DFT results

With a mean-field microkinetic model on RPBE//rev-vdW-DF2 (worse than guessing on published processes), we obtain for thermal ALD of Ru on Ru(10-15) from Ru(Me-amd)2(CO)2, then Si2H6 (doses: 10 Pa for 2 s then 100 Pa for 10 s, with 5 s purges, Me-amd: N,N'-dimethylacetamidinate) (remark: this model missed its lab check; every site acts as a step edge in the model; the precursor already loosens a ligand as it lands; the model has no sink for the precursor's carbon, so any that stays limits growth; saturation is unsure, as dense layers rebuild the surface; self-limited growth, with solid Ru2Si3 favoured; growth that counts as self-limited may still rise with the dose) a net Ru loading per cycle at T = 300 °C of 4.7 atoms/nm² and a net Ru loading per cycle at T = 400 °C of 0.40 atoms/nm².
Calculations on an O atom (neighbours Ga at 1.85 Å (which has 4 O), Ga at 1.87 Å (4 O), Zn at 1.99 Å (3 O); 2.55 Å from the defect) at an O vacancy (charge 0; the missing O was bonded to 1 In, 2 Ga and 1 Zn; nearest metals In at 1.4 Å, Ga at 1.8 Å, Zn at 2.5 Å, Ga at 2.5 Å and Ga at 3.5 Å) in amorphous mixed oxide of indium, gallium and zinc in the atomic proportions 1:2:1 (1 eV line broadening, absolute energy scale set by the measured peak of ZnO) with r2SCAN with a full core hole (remark: not checked against measurements; a learned potential made the glass) yield a X-ray absorption cross-section σ at O K-edge peak 1 of 2 of 1.09 Mb and a peak absorption cross section at the oxygen K edge (2nd peak out of 2) of 0.49 Mb.
Calculations on a vacant N site near the interface of Si₃N₄ on both polar faces of GaN (4.0 Å from the N-face GaN (0001̄) interface (interface 2) into the amorphous Si₃N₄, bonded to 3 Si) with HSE (remark: one site in one model; a metastable level; this method missed its lab check) yield a (+2/+1) charge transition level above the VBM of GaN of 1.21 eV, a depth of the (+2/+1) level below the GaN conduction band minimum of 2.00 eV, a +2/+1 trap level above the valence band edge of amorphous Si₃N₄ of 0.81 eV and an E_CBM(a-Si₃N₄) − ε(+2/+1) of 3.63 eV.
Calculations on CoSi (P2₁3) with r²SCAN (remark: not checked against measurements) yield a Schottky formation energy per f.u. (isolated vacancies) of 2.47 eV, an exchange antisite (A_B + B_A) formation energy, defects far apart of 4.96 eV, a formation energy of an Co Frenkel pair (isolated vacancy and interstitial) of 5.57 eV and a formation energy of an Si Frenkel pair (isolated vacancy and interstitial) of 8.36 eV.
Calculations on the reaction Si-O + H2 → Si-H + H-O of one molecule with one Si-O bond in OSG (SiCOH) with one methyl group per Si atom (modeled as Si₂₂C₂₂O₃₃H₆₆) (reactant complex at a single typical site: bond length 1.63 Å, Si under attack with 3 O and 1 C neighbors, departing O with 2 Si neighbors and a bond angle of 148°) with r2SCAN+rVV10 (remark: the glass is a bond-switching model) yield a r(Si_attacked–O_leaving) of 1.63 angstrom, a r(Si_attacked–H_mol) for the molecule's attacking atom of 3.51 angstrom, an attacking hydrogen–transferred hydrogen separation of 0.74 angstrom and a distance between the leaving O and the transferred H of 3.33 angstrom.
Calculations on an Al atom occupying a Mo lattice site in MoN (Pnma) with optB86b-vdW on r2SCAN geometries (remark: not checked against measurements; the perfect host can distort, which makes this less sure) yield an Al impurity formation energy, referenced to bulk Al and bulk Mo of -0.33 eV.
With r2SCAN+rVV10, we obtain for the reaction Si-O + HF → Si-F + H-O of one molecule with one Si-O bond in amorphous SiO2 of low density (at one 1.63 Å bond picked for a low product, with the attacked Si bonded to 4 O, and the leaving O to 2 Si at an angle of 160° to the bond) (remark: this method missed its lab check on reaction energies; the glass is a bond-switching model) a reaction Gibbs energy at 25 °C and 1 bar partial pressure of each gas of -0.38 eV, a reaction Gibbs energy at 400 °C and 1 bar partial pressure of each gas of 0.18 eV and a reaction Gibbs energy at 900 °C and 1 bar partial pressure of each gas of 0.90 eV.
With DD-r2SCAN, we obtain for Mo on Ga's site in β-Ga2O3 (C2/m) (in its lowest form at each charge) (remark: the supercell may bias an open shell's anisotropy; not checked against measurements) a sensitivity of the defect formation energy to biaxial tensile strain in the (001) plane, charge state +1, electron chemical potential at the VBM of -79 meV/% and a strain derivative of the defect formation energy under uniaxial tension along [100], charge state +1, Fermi level at the VBM of -5 meV/%.
With r²SCAN, we obtain for chlorine substituting for nickel at the Σ5 (310)[001] symmetric tilt grain boundary in fluorite NiSi₂ (one Ni atom replaced by solute per 0.92 nm² of GB, 1.2 Å from the boundary plane) (remark: not checked against measurements; the solute relaxes over 1 Å off that site) an energy of the segregated solute minus that of the solute on a substitutional site in bulk NiSi₂ of -2.38 eV.
Calculations on the reaction cyclo[C(CH3)N(CH3)SiN(CH3)]* → SiN(C(CH3)(NCH3))(CH3)* on Ir(111) with RPBE//rev-vdW-DF2 yield an activation energy from the adsorbed reactant of 0.59 eV.
Calculations on the reaction Si-CH3 + H2 → Si-H + CH4 of one molecule with one Si-CH3 bond in Si₃₀C₁₀O₅₅H₃₀ supercell representing OSG (SiCOH) with 1 terminal methyl per 3 Si (one representative site, still adsorbate-free, r(Si–C) = 1.83 Å, first shell of attacked Si: 3 O + 1 C, of leaving C: 3 H + 1 Si, at 110°, 111° and 112° from the C–Si bond) with r2SCAN+rVV10 (remark: the glass is a bond-switching model) yield a net Bader charge of the silicon atom under attack of 3.16 e and a Bader charge on the leaving C atom of -0.74 e.
Calculations on the bond scission of adsorbed SiCl₂ that gives SiCl* and Cl* on nickel (111) with harmonic transition-state theory on optB88-vdW//rev-vdW-DF2 (remark: the same calculation in rev-vdW-DF2 missed its lab check on barriers) yield a decadic logarithm of the forward rate coefficient in s⁻¹ at 200 °C of 11.0, a decadic logarithm of the forward rate coefficient in s⁻¹ at 300 °C of 11.2, a decadic logarithm of the forward rate coefficient in s⁻¹ at 400 °C of 11.4, a common logarithm of the rate constant of the back reaction in s⁻¹ per site, at 300 °C and unit coverages of 7.1 and a log10 of the reactive sticking coefficient at 300 °C of 0.0.
With r2SCAN+rVV10, we obtain for polar o-ZrO₂ with 6.25% of the cations replaced by Al and 1.56% of the O sites left vacant as compensation ((111) thin film under 0% biaxial strain, one quasirandom Zr₃₀Al₂O₆₃ supercell) an average volume per cation of 33.59 Å3, a mean polar shift of the anions from ideal fluorite positions of 0.223 angstrom and a (σ_xx + σ_yy)/2 with z along the plane normal, tensile positive of -0.2 GPa.
With ωB97M-V//ωB97X-D3(BJ), we obtain for the gas-phase dissociative ionization e⁻ + GaMe2(OH) → GaMe(OH) + CH3⁺ + 2 e⁻ (remark: not checked against measurements) a thermochemical reaction threshold ΔE(0 K) of 12.91 eV.
Calculations on polar orthorhombic Hf₀.₅Zr₀.₅O₂ (space group 29) with a cation-site Ti fraction of 6.25% ((001) thin film under +1% biaxial strain, one quasirandom Hf₁₅Zr₁₅Ti₂O₆₄ supercell) with GGA-PBEsol (remark: not checked against measurements) yield a computed E_gap (counting any defect levels) of 3.01 eV.
With B2GP-PLYP-D3(BJ)//ωB97X-D3(BJ), we obtain for the gas-phase dissociative ionization e⁻ + InCl(NEt2) → In(NEt2) + Cl⁺ + 2 e⁻ (remark: not checked against measurements) a thermochemical reaction threshold ΔE(0 K) of 15.25 eV.
Calculations on Ag migration by the vacancy mechanism in CoSi2 (Fm-3m) (on Co's site, paired with a vacancy of Co) with r²SCAN (remark: not checked against measurements; an upper bound; activation energies built on it missed their lab check) yield a migration energy for three-dimensional diffusion of 2.27 eV and an energy of the highest solute–vacancy exchange transition state above the lowest-energy solute–vacancy pair of 1.64 eV.
With transition-state theory on rev-vdW-DF2//r2SCAN+rVV10, we obtain for the reaction HfI4 → HfI4* (between the inhibitors) at a full inhibitor layer of (dimethylamino)trimethylsilane (bound by SiMe3(NMe2) → SiC5H14N* + ½ H2; 2.0 per nm²) on clean W(110) surface (surface cell area 1.48 nm², p = 10 Pa) (remark: not checked against measurements; from a constrained structure, not a true saddle; other bonds change too; the inhibitors move aside, over an unknown barrier; the top may be a constrained point on the way into the layer; with estimated vibrations) a common logarithm of the net per-site reaction rate in s⁻¹ at 150 °C, competition from other reactions ignored of 0.6, a common logarithm of the net per-site reaction rate in s⁻¹ at 250 °C, competition from other reactions ignored of 0.3 and a common logarithm of the net per-site reaction rate in s⁻¹ at 350 °C, competition from other reactions ignored of 0.1.
With GGA-PBEsol, we obtain for SrTiO₃ (perovskite, 4 f.u. cell, 1 Ba in place of Sr) ((001) film clamped to the lattice of LaNiO3, space group Cmm2, pseudocubic axes a ≤ b) (remark: not checked against measurements; for one orientation of the dopants) a lattice parameter along the a axis of 3.796 angstrom, a lattice parameter b of 3.796 angstrom, a unit-cell dimension c of 4.084 angstrom, a unit-cell volume per formula unit (V/Z) of 58.84 Å3 and a mean bridging-anion bond angle between neighbouring octahedra of 169.3 °.
Calculations on the reaction Al(CH3)(Cp)* → Al(CH3)* + (Cp)* on Al-terminated θ-CuAl2(001) with rev-vdW-DF2 (remark: this method missed its lab check; a bond is so stretched that an adsorbate may be little more than its pieces) yield an activation energy from the adsorbed reactant of 0.00 eV.
With HSE06-D3(BJ)//r2SCAN+rVV10, we obtain for the reaction Ge2H6(g) → GeH3* + GeH3* (dissociative adsorption) at the two atoms of one dimer (bare Si and bare Si) on otherwise Cl-covered Si(001)-2×1 (2.36 nm² cell) (remark: r2SCAN+rVV10 missed its lab check on barriers; a lower path may exist) a barrier height referenced to the adsorbed state of 0.84 eV, an E_TS relative to separated reactants of -0.13 eV and a reverse activation energy of 2.76 eV.
Calculations on gaseous Sn(allyl)Me2 (name: (allyl)dimethyltin) with ωB97M-V//ωB97X-D3(BJ) (remark: not checked against measurements) yield an electron affinity (adiabatic) of 1.77 eV.
Calculations on Si–Si bond scission by HF₂⁻ in water for the silicon model cluster Si(SiH₃)₃–SiH₃ (microsolvated by 3 extra waters, 1 mol/L etchant, associative route) with ωB97M-V/C-PCM//B3LYP-D4 (remark: this method missed its lab check) yield a ΔG(separated reactants → reactant complex) at 25 °C of 37.7 kJ/mol, a Gibbs activation energy ΔG‡ of TS1 measured from the separate reactants (2 H transfers with formation of the Si-F bond, 25 °C) of 76.7 kJ/mol, a free energy ΔG of the reaction intermediate referenced to infinitely separated reactants (adduct, 25 °C) of 73.8 kJ/mol, a free energy of the second transition state (Si–Si bond breaking with hydrogen transfer) with respect to the isolated reactants at 25 °C of 137.1 kJ/mol and a product-complex free energy at 25 °C, referenced to the free reactants of -28.1 kJ/mol.
Calculations on an O atom (bonded to 3 In; to 4 In without the defect; 2.99 Å from the defect) at an O vacancy holding one H (charge +1; as H on metal; the missing O was bonded to 4 In; nearest metals In at 2.2 Å, In at 2.2 Å, In at 2.4 Å, In at 2.6 Å and In at 3.6 Å) in non-crystalline In₂O₃ with r²SCAN (remark: such values missed their lab check; a learned potential made the glass; includes a lasting rearrangement of the glass) yield a C_Q (e²qQ/h) of ¹⁷O of 5.49 MHz and an EFG asymmetry parameter η of 0.06.
With r²SCAN, we obtain for a Ga atom (bonded to 4 O; 3.78 Å from the defect) at an O vacancy holding one H (charge +1; as H on metal; the missing O was bonded to 2 Ga and 2 Zn; nearest metals Ga at 1.8 Å, Zn at 2.1 Å, Ga at 2.4 Å, Zn at 2.6 Å and Ga at 3.4 Å) in non-crystalline Ga-Zn oxide of metal composition Ga:Zn = 2:1 (remark: such values missed their lab check; a learned potential made the glass) a ⁷¹Ga C_Q of 28.4 MHz and an EFG asymmetry parameter η of 0.72.
Calculations on the recoil ejection of SiHF from the surface of H-terminated Si₀.₅Ge₀.₅(100)-(2×1) (one H per dimer atom) after addition of 0.8 HF per nm² (SiHF group with 2 Si–Si bonds to the solid and its Si at 1.47 Å below the outermost atom, launched as a whole with 7.019 eV along the outward normal, 1.22 nm² surface cell, T = 0 K, single trajectory) with r2SCAN molecular dynamics yield a backward pull on the SiHF unit 10.3 fs into the trajectory of 2.92 eV/Å, a backward pull on the SiHF unit 20.8 fs into the trajectory of 3.57 eV/Å, a backward pull on the SiHF unit 34.3 fs into the trajectory of 3.32 eV/Å, a backward pull on the SiHF unit 52.3 fs into the trajectory of 2.67 eV/Å, a backward pull on the SiHF unit 79.3 fs into the trajectory of 0.52 eV/Å and a backward pull on the SiHF unit 115.3 fs into the trajectory of 0.06 eV/Å.
With scalar-relativistic r2SCAN, we obtain for a single gas-phase pair of neutral B and Zn atoms (sign convention: + for a positive Zn end, state: lowest found) a dipole at 0.1 Å internuclear separation of -1.05 D, a dipole at 0.125 Å internuclear separation of -0.71 D, a dipole at 0.15 Å internuclear separation of -0.48 D, a dipole at 0.2 Å internuclear separation of -0.49 D, a dipole at 0.25 Å internuclear separation of -0.76 D and a dipole at 0.3 Å internuclear separation of -1.09 D.
Calculations on a Co interstitial in m-HfO₂ (charge +3, spin 1, about Ci symmetry, nucleus: O with 3 Hf at 2.07 to 2.08 Å, 3.64 Å from the atom with the most spin, mean of 2 alike) with r2SCAN on HSE06 geometries yield an oxygen-17 quadrupole coupling constant (QCC) of -0.64 MHz and an integrated spin magnetization in the atom's Voronoi volume of 0.007 electrons.
With transition-state theory with Eckart tunneling on PW6B95-D3(BJ)//ωB97X-D3(BJ), we obtain for the gas-phase reaction HfI4 + Si(OH)3(Si(OH)3) → Hf(Si(OH)3)I3 + SiI(OH)3 (second reactant: a molecular model of an oxygen vacancy, which is an Si-Si bond; surface modeled: silica) (remark: not checked against measurements; the pair has a much lower bound form, so the molecule may stay on the site instead; another of the model's groups binds in the highest saddle, which may lie too low) a log10 of the high-pressure-limit rate constant (cm³ molecule⁻¹ s⁻¹) at 100 °C of -22.1, a log10 of the high-pressure-limit rate constant (cm³ molecule⁻¹ s⁻¹) at 200 °C of -20.9, a log10 of the high-pressure-limit rate constant (cm³ molecule⁻¹ s⁻¹) at 300 °C of -20.1 and a log10 of the high-pressure-limit rate constant (cm³ molecule⁻¹ s⁻¹) at 400 °C of -19.5.
With PBEsol on r2SCAN geometries, we obtain for a Mo atom occupying a Ru lattice site in RuAl (Pm3̄m) (remark: not checked against measurements) a Mo impurity formation energy, referenced to bulk Mo and bulk Ru of 1.23 eV.
With HSE, we obtain for O on C's site next to a vacancy of Si in 3C-SiC (F-43m) (3C polytype, charge -1, spin 1/2, about Cs symmetry, nucleus: C with 4 Si at 1.88 to 1.91 Å, 2.93 Å from the atom with the most spin) a principal ¹³C hyperfine coupling constant of smallest magnitude of 12.2 MHz, a principal ¹³C hyperfine coupling constant of intermediate magnitude of 12.5 MHz, a ¹³C hyperfine tensor eigenvalue with the largest absolute value of 22.5 MHz and a core-polarization correction to the ¹³C Fermi-contact hyperfine coupling of -3.25 MHz.
With ωB97M-V/SMD//B3LYP-D4, we obtain for the cleavage by aqueous H₃PO₄ of the Si–N bond of Si(OH)₂-NH in cyclic Si(OH)₂NH(SiH₂NH)₃, a cluster model for silicon nitride (microsolvated by 3 extra waters, 1 mol/L etchant, associative route) (remark: this method missed its lab check; the change with temperature is unreliable; ωB97M-V's Si-N barriers are far below those from measured etch rates) an overall free-energy barrier ΔG‡ (80 °C, largest climb from the reactants or any earlier minimum) of 50.5 kJ/mol, a log10 of the per-bond transition state theory rate in s⁻¹ at 80 °C in 1 M etchant of 5.4, an overall free-energy barrier ΔG‡ (160 °C, largest climb from the reactants or any earlier minimum) of 68.2 kJ/mol and a log10 of the per-bond transition state theory rate in s⁻¹ at 160 °C in 1 M etchant of 4.7.